Calculated properties

| crystal | space group | case | method | remark | result |
|---|---|---|---|---|---|
| normal spinel magnesium indium oxide | - | - | Boltzmann equation in r2SCAN+U | - | share of the lattice thermal conductivity that is tunnelling between modes at 300 K by the Boltzmann equation in r2SCAN+U 2.16 %; ratio of the best direction's lattice thermal conductivity to the worst's at 300 K by the Boltzmann equation in r2SCAN+U 1.00; lattice thermal conductivity in its worst direction at 300 K by the Boltzmann equation in r2SCAN+U 24.78 W/(m K); mean width of the phonons, as a share of their frequency, at 300 K by the Boltzmann equation in r2SCAN+U 1.24 %; mean lattice thermal conductivity in r2SCAN+U at 300 K 24.78 W/(m K) |
| SnBi2Se4 | R-3m, rhombohedral | - | strained cells' stresses (r2SCAN+rVV10) | - | longitudinal modulus, as AMSET was given it 67 GPa |
| half-Heusler SnPtZr | - | - | r2SCAN+rVV10 | - | bulk modulus 151 GPa |
| Ru6Ca4O19 | I23, cubic | spin-unpolarized | DFT (r2SCAN) | - | energy of formation -1.66 eV per atom |
| Ti4GeN2 | Cmcm, orthorhombic | - | DFT (r2SCAN) | - | volume 12.3 Å³ per atom |
| CaO3 | Aea2, orthorhombic | wavelength: 589 | HSE06 with independent particles | - | absorption coefficient at 589 nm on HSE06's bands 0 per μm; electronic permittivity by independent particles on HSE06's bands 2.76; Abbe number on HSE06's bands 56.6 |
| hexagonal yttrium oxysulfide | - | - | hybrid DFT (HSE06) | - | lattice thermal conductivity in its best direction at 300 K by the Boltzmann equation in HSE06 16.72 W/(m K) |
| Ga2Mg2SrN4 | P4/m, tetragonal | (120)-oriented surface | DFT (r2SCAN) | - | ionization potential 3.02 eV |
| cadmium telluride (CdTe) | - | bands: hse06, direction: fastest, kelvin: 300, field: 20, length: 50, screening: 0.06 | ensemble Monte Carlo (on r2SCAN's valleys corrected by HSE06, with an input set by hand) | with an input chosen by hand | maximum drift velocity of electrons 1.50 10⁷ cm/s; field at which electrons reach 90% of their maximum velocity 15 kV/cm; field at the electrons' peak velocity 19 kV/cm; fall of the electrons' velocity between the field of its maximum and twice that field 36 %; drift velocity of electrons at 20 kV/cm 1.49 10⁷ cm/s; mean energy of electrons at 20 kV/cm 0.398 eV |
| Bi3SmS6 | P2_1/m, monoclinic | (100)-oriented surface | r2SCAN+rVV10 | - | surface energy 0.45 J/m² |
| CuAu-ordered GaAlN2 | P-4m2 | - | harmonic phonons in HSE06 (as a correction to r2SCAN's) | - | zero-point energy by HSE06 89.2 meV per atom; top of the phonon spectrum by HSE06 837 cm⁻¹ |
| CdHg2TeSe2 | Cmc2_1, orthorhombic | - | r2SCAN+rVV10 | - | density 7.20 g/cm³; energy above competing phases 43 meV/atom; cohesive energy 2.12 eV/atom |
| HfMgN2 | I4_1/amd, tetragonal | - | r2SCAN+rVV10 | - | density 8.66 g/cm³; energy above competing phases -157 meV/atom; cohesive energy 6.30 eV/atom |
| LaTeI | Pnma, orthorhombic | - | DFT (r2SCAN) | - | bulk modulus 32 GPa |
| AgCd2BS4 | Pmn21 | (110) surface | DFT (r2SCAN) | - | surface energy 0.35 J/m² |
| Rh5TaTi6 | P4/mmm, tetragonal | - | r2SCAN, with independent particles | - | film's extinction coefficient k at 248 nm 3.27; film's refractive index n at 248 nm 1.79 |
| LaPdSn | P-62m | - | r2SCAN+rVV10 | - | bulk modulus 92 GPa |
| MoAg6Cl12 | R-3, rhombohedral | (2-1-13)-oriented surface | DFT (r2SCAN) | - | surface energy 0.20 J/m² |
| Th2CI3 | C2/m | - | DFT (r2SCAN) | - | volume 35.2 Å³ per atom |
| Ti5In2N3 | R-3m, rhombohedral | - | DFT (r2SCAN) | - | phonon-limited resistivity at 300 K along the best direction in r2SCAN, with any correction for spin-orbit coupling 54.18 μΩ cm; product of density and phonon-limited resistivity at 300 K 377.6 μΩ cm g/cm³ |
| Ga2Cu2ZrHf | Pmc2_1, orthorhombic | - | DFT (r2SCAN) | - | density 9.21 g/cm³; energy above competing phases 18 meV/atom; cohesive energy 4.73 eV/atom; states at Fermi level 0.60 per eV per atom |
| In2Cu2La | C2/m, monoclinic | start: r²SCAN | G0W0 from r2SCAN | - | quasiparticle weight Z at the Fermi level by G0W0 from r2SCAN 0.72; narrowing of the bands at the Fermi level by G0W0 from r2SCAN -7 %; occupied bandwidth by G0W0 from r2SCAN 9.14 eV |
| AgPd2Nd2 | P4/mbm, tetragonal | - | DFT (r2SCAN) | - | energy of formation -0.69 eV per atom |
| Zr4N3 | R-3m, rhombohedral | - | DFT (r2SCAN) | - | volume 13.9 Å³ per atom |